Computed values

We ran HSE06 hybrid DFT on a defect pair of vanadium at an interstitial site and Au on a lattice site in Si (charge +1, spin 1/2, about C2v symmetry, nucleus: Si with 4 Si at 2.34 to 2.36 Å, 4.81 Å from the atom with the most spin, mean of 2 alike) (remark: the ground state is unsure; may be spin-contaminated; the isotropic part lacks core polarization) and found that its ²⁹Si isotropic hyperfine coupling constant is -24.9 MHz and its b(²⁹Si) (A∥ = a + 2b) is -2.09 MHz.

When a W dopant on a Si site (W_Si) in 3C-SiC (3C polytype, charge +1, spin 1/2, about D2d symmetry, nucleus: Si with 4 C at 1.88 to 1.89 Å, 6.18 Å from the atom with the most spin, mean of 8 alike) is calculated with HSE06 hybrid DFT (remark: the isotropic part lacks core polarization), the ²⁹Si isotropic hyperfine coupling constant is -2.04 MHz and the b(²⁹Si) (A∥ = a + 2b) is -0.15 MHz.

We ran PBEsol on HSE06 geometries on a Nb dopant on a Si site (Nb_Si) in zinc-blende Si0.5Ge0.5 (an ordered alloy, charge -1, spin 1, about Td symmetry, nucleus: Si with 4 Ge at 2.38 to 2.40 Å, 3.96 Å from the atom with the most spin, mean of 12 alike) (remark: the isotropic part lacks core polarization) and found that its ²⁹Si isotropic hyperfine coupling constant is -27.1 MHz and its b(²⁹Si) (A∥ = a + 2b) is -0.66 MHz.

When Hf on Si's site next to Sn on Si's site in alpha-quartz SiO2 (P3221) (charge +1, spin 1/2, about C1 symmetry, nucleus: Si with 4 O at 1.59 to 1.63 Å, 3.71 Å from the atom with the most spin, mean of 2 alike) is calculated with HSE06 hybrid DFT (remark: the isotropic part lacks core polarization), the ²⁹Si isotropic hyperfine coupling constant is 1.56 MHz and the b(²⁹Si) (A∥ = a + 2b) is -0.38 MHz.

We ran HSE06 hybrid DFT on a Mn dopant on a Si site (Mn_Si) in sinoite (Si2N2O) (charge -1, spin 2, about C1 symmetry, nucleus: Si with 1 O at 1.63 Å and 3 N at 1.68 to 1.73 Å, 2.96 Å from the atom with the most spin) (remark: the isotropic part lacks core polarization) and found that its ²⁹Si isotropic hyperfine coupling constant is -4.86 MHz and its b(²⁹Si) (A∥ = a + 2b) is -0.65 MHz.

When Fe on Hf's site in HfSiO4 (I41/amd) (charge -1, spin 5/2, about D2d symmetry, nucleus: Si with 4 O at 1.62 to 1.63 Å, 3.56 Å from the atom with the most spin, mean of 4 alike) is calculated with DD-PBE0 on HSE06 geometries (remark: the isotropic part lacks core polarization), the ²⁹Si isotropic hyperfine coupling constant is -2.21 MHz and the b(²⁹Si) (A∥ = a + 2b) is -0.55 MHz.

When a vacancy of O next to interstitial H in ZrSiO4 (I41/amd) (charge 0, spin 1/2, about Cs symmetry, nucleus: Si with 4 O at 1.63 Å, 3.62 Å from the atom with the most spin) is calculated with DD-PBE0 on HSE06 geometries (remark: this charge is never the stable one; the isotropic part lacks core polarization), the ²⁹Si isotropic hyperfine coupling constant is -33.3 MHz and the b(²⁹Si) (A∥ = a + 2b) is -0.83 MHz.